With HSE06-D3(BJ)//r²SCAN+rVV10, we obtain for the etch step (*Si)3Si• + SF4(g) → (*Si)3SiF + SF3(g) (the dangling bond taking F from SF4) on Si(111) with a single hydrogen atom chemisorbed on each first-layer silicon atom (1.15 nm² surface cell) (remark: this method missed its lab check on barriers; semilocal DFT tends to lower or remove radicals' barriers) a ΔE‡ relative to the adsorbed reactants of 0.58 eV, a transition-state energy relative to the separated reactants of 0.16 eV and an overall energy barrier (largest increase from any state to a subsequent one, including desorption) of 0.58 eV.
With rev-vdW-DF2//r²SCAN+rVV10, we obtain for the etch step (*O)3SiH + HF(g) + H2O(g) → (*O)3SiF + H2(g) + H2O(g) (HF replacing H, with H2O as the proton's relay) on hydroxylated (101) face of α-cristobalite (SiO<sub>2</sub>) bearing 4.9 Q³ silanols per nm² (1.63 nm² surface cell) (remark: r2SCAN+rVV10 missed its lab check on barriers) a ΔE‡ relative to the adsorbed reactants of 1.30 eV, a transition-state energy relative to the separated reactants of 0.00 eV and a reverse barrier height measured from the adsorbed product state of 2.09 eV.